r²SCAN gives Ta4N3 in I4/mmm an enthalpy of formation of -1.0 eV/atom.